First-principles data

compound	space group	case	theory	remark	result	experimental value
gold (Au)	P6/mmm, #191	-	DFT-PBEsol	-	density of states within about 0.4 eV of the Fermi energy 0.271 states/eV per atom	-
ordered Nb$_3$Te$_{0.5}$S$_{0.5}$	Pm-3, #200	1 + 1 superlattice	DFT (LDA)	-	E$_f$ -0.22 eV per atom	-
ordered BaGa$_3$Si$_{0.5}$Ge$_{0.5}$	Aem2, #39	2 + 2 superlattice	DFT-r2SCAN	-	cell volume per atom 22.3 Å³ per atom	-
TaRhCu	I4mm	-	DFT-PBEsol	-	computed bandgap 0.00 eV	-
LaFeGe$_3$	I4mm, #107	-	HSE12s	-	computed bandgap 0.00 eV	-
TaTiCo2	Pmmm	3 + 3 superlattice	DFT-PBEsol	doubtful	average distance between Ta and its 8 nearest neighbours 2.624 Å	-
Nb$_2$Ir$_3$Ru$_3$	P-3m1, #164	2 + 2 superlattice	DFT-r2SCAN	-	cell volume per atom 14.7 Å³ per atom	-
CdCo2Nd	#51	-	DFT-r2SCAN	doubtful: it includes the strain energy of another functional's geometry	E$_f$ -0.11 eV per atom	-
Ti$_2$AgAu	P2/m, #10	4 + 4 superlattice	MACE-MPA-0 (machine-learned potential)	-	cell volume per atom 17.1 Å³ per atom	-
LaNbVSi$_2$C	P4/mmm, #123	1 + 1 superlattice	WC	doubtful: it includes the strain energy of another functional's geometry	E$_f$ -0.62 eV per atom	-
NbSe2H	R3m	-	rVV10	-	elastic stiffness constant C$_{33}$ 50.37 GPa; elastic stiffness constant C$_{44}$ 12.27 GPa; ω$_{max}$(Γ) of the simulation cell 1167 cm-1; Poisson's ratio (Voigt–Reuss–Hill average) 0.257	-
ZrNiCuAl	P-3m1, #164	-	PET-OMat-S (machine-learned potential)	-	cell volume per atom 15.1 Å³ per atom	-
Ta2MoFe	P4/mmm	-	DFT (LDA)	doubtful	magnetocrystalline anisotropy energy (MAE, easy axis positive) 0.036 meV per atom	-
YCu$_2$Ni$_2$In	P-4m2, #115	2 + 2 superlattice	DFT-PBEsol	-	cell volume per atom 14.6 Å³ per atom	-
NbWB$_4$	R3m, #160	1 + 1 superlattice	DFT-HSE06	doubtful: it includes the strain energy of another functional's geometry	E$_f$ -0.55 eV per atom	-
GeSSe	C2/m, #12	-	r2SCAN+D3(BJ)	-	volumetric mass density 3.695 g/cm3; mean NN distance 2.276 Å; unit cell dimension a 10.76 Å; unit-cell parameter b 5.994 Å; unit-cell parameter c 6.138 Å; lattice angle β of the conventional cell 123.5 degrees	GeSSe (α): density 4 g/cm³
Ru3Co2Ni	P3m1	-	DFT-r2SCAN	-	magnetic moment per atom 0.71 μB per atom	-
SnGeSe4	I-4	1 + 1 superlattice	DFT-r2SCAN	-	cell volume per atom 30.3 Å³ per atom	-
NiHgGa	P4$_2$/mmc, #131	-	DFT-r2SCAN	-	E$_f$ -0.03 eV per atom	-
Pt$_6$AgAu	P4/mmm, #123	1 + 1 superlattice	DFT (LDA)	-	density of states within about 0.4 eV of the Fermi energy 1.009 states/eV per atom	-
rutile germania	P4$_2$/mnm, #136	-	PET-OMat-S (machine-learned potential)	-	bulk modulus K 198 GPa	bulk modulus 258.85 GPa (rutile, 293 K, adiabatic, Hill average of single-crystal constants, ultrasonic pulse)
Rb$_2$Sn$_2$AsBi	P3m1, #156	-	DFT-HSE06	-	computed bandgap 0.39 eV	-
Ti3Nb	Pmmn	-	DFT-r2SCAN	-	computed bandgap 0.00 eV	Ti3Nb (phase not stated): band gap 0 eV (a metal, no gap)
CsAuHgTeSe	Pmma	2 + 2 superlattice	DFT-PBEsol	-	computed bandgap 0.93 eV	-
ordered Ba$_{0.5}$Sr$_{0.5}$CdSb$_2$	P4mm, #99	1 + 1 superlattice	SG4	-	cell volume per atom 29.2 Å³ per atom	-
HfPb$_2$	Cmcm, #63	-	LAK	-	density of states within about 0.4 eV of the Fermi energy 0.405 states/eV per atom	-
MnPd$_4$Ni$_3$	I4/mmm, #139	-	DFT-PBEsol	-	cell volume per atom 12.9 Å³ per atom	-
TaTi	Pm-3m, #221	1 + 1 superlattice	DFT-r2SCAN	-	computed bandgap 0.00 eV	-
TiTaCN	C2/m, #12	-	DFT-r2SCAN	-	average distance between Ta and its 6 nearest neighbours 2.194 Å	-
CMo$_2$	P-3m1, #164	-	v2-sregTM	-	density of states within about 0.4 eV of the Fermi energy 0.538 states/eV per atom	-
Ti2CdAu	P4mm	1 + 1 superlattice	DFT (LDA)	doubtful: the average over energy may be far from the value at the Fermi level itself, and can even change the other way	density of states within about 0.4 eV of the Fermi energy 0.837 states/eV per atom	-
Rb$_2$ZrI$_6$	Fm-3m, #225	-	DFT-PBEsol	-	E$_f$ -1.43 eV per atom	-